LDA predicts that Al-site Sn (SnAl) (site 3 of 3) in In<sub>3</sub>Al<sub>3</sub>P<sub>5</sub>Sb [Pm, no. 6] (1 in 6) has a theoretical electronic gap between occupied and empty levels of 0.000 eV.
r2SCAN predicts that Mn substituting for Cu in Cu3Sn [P63/mmc] (16.7% Mn) has an average DOS within approximately ±0.4 eV of the Fermi level of 0.309 states/eV per atom, a spin polarisation near the Fermi level of -18.08 %, a cell spin magnetic moment of 4.107 μ_B and a largest local spin magnetic moment μ<sub>spin</sub> of 3.954 μ_B.
HSE06 gives RhPt<sub>5</sub>In<sub>2</sub> [Pbam, no. 55] an average DOS within approximately ±0.4 eV of the Fermi level of 0.592 states/eV per atom.
r2SCAN gives a neutral S vacancy (site 1 of 5) in HgZn6S5Se2 [R3m] (42-atom cell, from the pure elements) a defect formation enthalpy ΔH<sub>f</sub> of 4.09 eV.
PBEsol+DMFT gives FePd<sub>2</sub>Ni<sub>5</sub> [C2/m, no. 12] a largest lasting magnetic moment of any d shell in the paramagnetic regime of 2.534 μ_B and a maximum short-time (τ = 0) d-shell moment of 2.767 μ_B.
r2SCAN predicts that Ta-site Zr (ZrTa) (site 3 of 3) in TiTaC<sub>2</sub> [P4mm, no. 99] (1 in 12) has an average DOS within approximately ±0.4 eV of the Fermi level of 0.268 states/eV per atom.
r2SCAN predicts that S-site P (PS) (site 4 of 7) in SnGa<sub>4</sub>S<sub>7</sub> [Pc, no. 7] (1 in 14) has a substitution energy of 2.13 eV.
HSE06 predicts that W-site Ti (TiW) in BaW<sub>4</sub>O<sub>12</sub> [Im-3m, no. 229] (1 in 8) has an average DOS within approximately ±0.4 eV of the Fermi level of 0.103 states/eV per atom.
r2SCAN+SOC predicts that chalcopyrite zinc tin nitride(110) surface (10.0 Å film) has an ionization potential of 5.51 eV.
PBEsol predicts that the neutral Co vacancy (VCo) (next to 4 Al and 4 Ga) in ordered CoGa<sub>0.25</sub>Al<sub>0.75</sub> [Pmmm, no. 47] (32-atom cell) has an average DOS within approximately ±0.4 eV of the Fermi level of 0.456 states/eV per atom.
HSEsol gives a (110) film of Ti3WRu2 (about 9 Å thick, with Ir for the outermost Ru) a work function φ of 4.79 eV.
AM05 predicts that the neutral Cu vacancy (VCu) in Pd<sub>2</sub>CuIn [P4/mmm, no. 123] (32-atom cell) has an average DOS within approximately ±0.4 eV of the Fermi level of 0.261 states/eV per atom.
r2SCAN predicts that the (11-20) surface of AuAgCuIn [P3m1] (8.9 Å film) has a work function φ of 4.34 eV.
r2SCAN gives YInSe<sub>2</sub> [R3m, no. 160] a c<sub>44</sub> of 14.49 GPa, an isotropic Poisson ratio (VRH) of 0.286, a speed of sound (longitudinal, polycrystalline) of 3.488 km/s, a v<sub>t</sub> (polycrystal) of 1.908 km/s and an elastic Debye temperature θ<sub>D</sub> of 206.6 K.
r2SCAN+D3(BJ)-ATM predicts that Sc4In2O [I4/mmm] has a formation enthalpy of -1.29 eV/atom.
SevenNet-l3i5 (machine-learned potential) predicts that Li<sub>2</sub>ZnSi(110) surface [F-43m, no. 216] (4.2 Å film) has a γ<sub>surf</sub> of 0.45 J m-2.
PBEsol predicts that Hf-site Zr (ZrHf) (site 1 of 2) in ordered HfTa<sub>0.5</sub>Nb<sub>1.5</sub>N<sub>3</sub> [P3m1, no. 156] (1 in 8) has an average DOS within approximately ±0.4 eV of the Fermi level of 0.278 states/eV per atom.
r2SCAN gives As-site Nb (NbAs) in Ge<sub>2</sub>As<sub>2</sub>Te<sub>5</sub> [P-3m1, no. 164] (1 in 8) (remark: doubtful: it includes the strain energy of another functional's geometry) a substitution energy of -0.85 eV.
PBEsol predicts that FeCo<sub>4</sub>(101) surface [I4/m, no. 87] (7.6 Å film) has a γ<sub>surf</sub> of 2.97 J m-2.
r2SCAN+D3(BJ) predicts that Cl substituting for S in Ga4TeSe2S [P3m1] (1 in 4) (remark: doubtful: the moment doesn't fit the electron count, so bands are partly filled on this k-mesh) has a cell spin magnetic moment of 0.679 μ_B and a largest local spin magnetic moment μ<sub>spin</sub> of 0.056 μ_B.
MACE-MPA-0 (machine-learned potential) gives Ti<sub>3</sub>Pt<sub>2</sub>PdZn<sub>2</sub>Al [Amm2, no. 38] a B<sub>0</sub> of 144 GPa.
HISS gives the (100) surface of Sr2Pd4P3 [I-4m2] (8.4 Å film) (remark: doubtful: it includes the strain energy of another functional's geometry) a γ<sub>surf</sub> of 1.13 J m-2.
HSE06 predicts that Ag substituting for Au (next to 6 Au, 6 La and 2 Sr) in SrLa5Au6 [C2/m] (1 in 18) has a substitution energy of 1.02 eV.
PBEsol predicts that dysprosium ruthenium silicide (DyRu2Si2) [Fmmm, no. 69] has a unit-cell edge length a of 5.845 Å, a lattice parameter b of 5.846 Å, a c of 9.518 Å, a mass density of 8.594 g/cm^3, a mean nearest-neighbour (NN) spacing of 2.516 Å and a mean interatomic distance between ruthenium and its 4 nearest neighbouring atoms of 2.357 Å.